DFT results

According to HISS, Co2 Ge1 Mn1 (space group Fm-3m, no. 225) (biaxial ε$_∥$ = -1%, (111) plane) has an average DOS within approximately ±0.2 eV of the Fermi level of 0.403 states/eV per atom, a DOS spin polarization near E$_F$ of -53.05 % and a maximum local spin moment of 4.174 μB. When unstrained Co2 Ge1 Mn1 (Fm-3m) is measured, the ordered moment is 3.61 μB (for Mn, spin moment, neutron scattering).
According to BEEF-vdW, Co3 Fe1 Mn4 (space group Pmmm, no. 47) has an average DOS within approximately ±0.2 eV of the Fermi level of 0.869 states/eV per atom, a DOS spin polarization near E$_F$ of 79.13 % and a maximum local spin moment of 2.735 μB.
According to r²SCAN, Ni1 Si1 Y1 (space group I4$_1$md, no. 109) has an average DOS within approximately ±0.2 eV of the Fermi level of 0.650 states/eV per atom.
At the PBEsol level, Mo1 Os1 Ta2 (space group Fm-3m, no. 225) (biaxial ε$_∥$ = +4.5%, (111) plane) shows an average DOS within approximately ±0.2 eV of the Fermi level of 0.255 states/eV per atom, a Fermi velocity averaged over the Fermi surface of 4.570 10⁵ m/s, a strain energy per atom of 86.45 meV atom⁻¹ and an average in-plane stress (tensile positive) of 18.63 GPa.
At the PBEsol level, Au2 Ga2 Pb1 (space group P6$_3$/mmc, no. 194) (remark: doubtful) shows an average DOS within approximately ±0.2 eV of the Fermi level of 0.355 states/eV per atom, a Voigt–Reuss–Hill shear modulus of 17.25 GPa, a Young's modulus (Voigt–Reuss–Hill average) of 48.29 GPa, a Poisson's ratio (Hill) of 0.400, a polycrystalline longitudinal elastic wave velocity v$_l$ of 2.984 km s⁻¹ and a polycrystalline shear wave velocity of 1.219 km s⁻¹.
According to r²SCAN, Pd5Cu (space group P-62m) has an average DOS within approximately ±0.2 eV of the Fermi level of 1.798 states/eV per atom, a Voigt–Reuss–Hill shear modulus of 38.85 GPa, a Young's modulus (Voigt–Reuss–Hill average) of 108.7 GPa, a C11 of 236.7 GPa, a C12 of 173.3 GPa and a C13 of 130.6 GPa.
At the HSE06 level, Al4 In1 Rh1 Sc1 (space group P4/mmm, no. 123) shows an average DOS within approximately ±0.2 eV of the Fermi level of 0.225 states/eV per atom, a Voigt–Reuss–Hill shear modulus of 61.69 GPa, a Young's modulus (Voigt–Reuss–Hill average) of 154.6 GPa, a C11 of 209.9 GPa, a C12 of 45.72 GPa and a C13 of 58.21 GPa.
At the PBEsol level, Ag1 Au1 In1 Ni1 (space group P3m1, no. 156) shows an average DOS within approximately ±0.2 eV of the Fermi level of 0.547 states/eV per atom, a Fermi velocity averaged over the Fermi surface of 5.440 10⁵ m/s, a Voigt–Reuss–Hill shear modulus of 28.90 GPa, a Young's modulus (Voigt–Reuss–Hill average) of 80.49 GPa, a C11 of 141.4 GPa and a C12 of 106.3 GPa.
According to BEEF-vdW, Hf1 Sb1 (space group R3m, no. 160) has an average DOS within approximately ±0.2 eV of the Fermi level of 0.340 states/eV per atom and a Fermi velocity averaged over the Fermi surface of 2.914 10⁵ m/s.
According to rev-vdW-DF2, S1 Sb2 Te2 (space group C2/m, no. 12) has an average DOS within approximately ±0.2 eV of the Fermi level of 0.382 states/eV per atom.
At the optB88-vdW level, Cu2Sb-type manganese aluminum germanide (space group P4/nmm, no. 129) shows an average DOS within approximately ±0.2 eV of the Fermi level of 0.547 states/eV per atom, a DOS spin polarization near E$_F$ of -53.72 % and a maximum local spin moment of 1.735 μB. When it is measured, the ordered moment is 1.7 μB (Cu2Sb type, for Mn, M(I) site).
According to PBEsol+SOC, Cu1 Sn2 (space group Fm-3m, no. 225) (remark: doubtful) has an average DOS within approximately ±0.2 eV of the Fermi level of 0.484 states/eV per atom and a Fermi velocity averaged over the Fermi surface of 10.49 10⁵ m/s.
At the r2SCAN-L level, In1 Sn2 Zn2 (space group I4/mmm, no. 139) shows an average DOS within approximately ±0.2 eV of the Fermi level of 0.375 states/eV per atom.
According to HSE06, Al2 Fe3 Ga1 (space group P-3m1, no. 164) has an average DOS within approximately ±0.2 eV of the Fermi level of 0.336 states/eV per atom, a DOS spin polarization near E$_F$ of -34.82 % and a maximum local spin moment of 2.491 μB.
According to LAK, Ag1 Al1 Cu1 Pt1 (space group Pmmm, no. 47) (applied [010]–[100] shear of +2.25%) has an average DOS within approximately ±0.2 eV of the Fermi level of 0.341 states/eV per atom and a Fermi velocity averaged over the Fermi surface of 7.723 10⁵ m/s.
According to optB88-vdW, L12 TiPd$_3$ (biaxial ε$_∥$ = +2.4%, (111) plane) (remark: doubtful: the average over energy may be far from the value at the Fermi level itself, and can even change the other way) has an average DOS within approximately ±0.2 eV of the Fermi level of 0.688 states/eV per atom and a Fermi velocity averaged over the Fermi surface of 1.994 10⁵ m/s.
According to WC, Co5 Pd2 (space group C2/m, no. 12) has an average DOS within approximately ±0.2 eV of the Fermi level of 0.964 states/eV per atom, a DOS spin polarization near E$_F$ of -73.35 % and a maximum local spin moment of 1.756 μB.
According to PBEsol, Co4 Si3 Zn1 (space group R3, no. 146) (biaxial ε$_∥$ = -0.8%, (0001) plane) has an average DOS within approximately ±0.2 eV of the Fermi level of 0.688 states/eV per atom, a DOS spin polarization near E$_F$ of -15.03 %, a maximum local spin moment of 0.409 μB, a strain energy per atom of 1.869 meV atom⁻¹ and an average in-plane stress (tensile positive) of -3.180 GPa.
According to r2SCAN+D3(BJ), tantalum disulfide (space group R-3m, no. 166) (uniaxial strain ∥ [0001]: +1%) has an average DOS within approximately ±0.2 eV of the Fermi level of 0.503 states/eV per atom, a strain energy per atom of 0.230 meV atom⁻¹ and a stress along the uniaxial loading direction (positive for tension) of 0.486 GPa.
At the r2SCAN+D3(BJ) level, Au2 La1 Li2 (space group I4/mmm, no. 139) (biaxial ε$_∥$ = -1.6%, (001) plane) shows an average DOS within approximately ±0.2 eV of the Fermi level of 0.460 states/eV per atom.
At the r²SCAN level, Pd4Ni3Sn2 (space group C2/m) shows an average DOS within approximately ±0.2 eV of the Fermi level of 0.733 states/eV per atom.
According to TASK, Re1 S2 Se4 V2 (space group P3m1, no. 156) has an average DOS within approximately ±0.2 eV of the Fermi level of 0.268 states/eV per atom, a DOS spin polarization near E$_F$ of 65.41 % and a maximum local spin moment of 1.391 μB.
At the r²SCAN level, Al1 Ta3 (space group Immm, no. 71) shows an average DOS within approximately ±0.2 eV of the Fermi level of 0.763 states/eV per atom and a Fermi velocity averaged over the Fermi surface of 3.562 10⁵ m/s.
According to revTPSS, BaSrCo2O6 (space group P4/mmm) (started as P4/m) has an average DOS within approximately ±0.2 eV of the Fermi level of 0.717 states/eV per atom, a DOS spin polarization near E$_F$ of -74.35 % and a maximum local spin moment of 1.997 μB.